Calculated properties

the reaction CH3CH2CHCH2* → CH3CH2CHCH* + H* on Si-terminated PtSi(011) (axes b < a < c)
functional: harmonic transition-state theory on r²SCAN+rVV10//rev-vdW-DF2
remark: the same calculation in rev-vdW-DF2 missed its lab check on barriers
log10 of the forward rate constant in s⁻¹ (200 °C): -3.6
log10 of the forward rate constant in s⁻¹ (300 °C): -0.6
log10 of the forward rate constant in s⁻¹ (400 °C): 1.4
log10 of the backward rate constant in s⁻¹ (300 °C, per site at unit coverages): -0.3
log10 of the reaction probability per collision from the gas (300 °C): -0.5

gas-phase dissociation SiEt(OMe) → SiEt + OCH3
functional: B2GP-PLYP-D3(BJ)//ωB97X-D3(BJ)
remark: not checked against measurements
bond dissociation energy at 0 K: 4.68 eV

amorphous InGaZnO4 of low density (5.53 g/cm³), Zn atom (bonded to 4 O; 3.61 Å from the defect) at interstitial H (charge +1; as a hydroxyl; nearest metals Zn at 2.5 Å, In at 2.6 Å, In at 2.6 Å, In at 2.7 Å and Ga at 2.9 Å)
functional: r²SCAN
remark: not checked against measurements; a learned potential made the glass; without the cell's charged background, about 0.2 eV higher per unit of positive charge; with the core hole its sign may differ
initial-state Zn 1s binding-energy shift (relative to its element's mean in the defect-free film): 0.02 eV
initial-state Zn 1s binding-energy shift (relative to the same atom without the defect): 0.04 eV

reaction star-C4* → CCC* + C* on Si-terminated tetragonal WSi2(112), star-C4: three bare carbon atoms around a fourth
functional: harmonic transition-state theory on RPBE//rev-vdW-DF2
remark: the surface itself rearranges
log10 of the forward rate constant in s⁻¹ (200 °C): 6.7
log10 of the forward rate constant in s⁻¹ (300 °C): 7.9
log10 of the forward rate constant in s⁻¹ (400 °C): 8.8
log10 of the backward rate constant in s⁻¹ (300 °C, per site at unit coverages): 2.5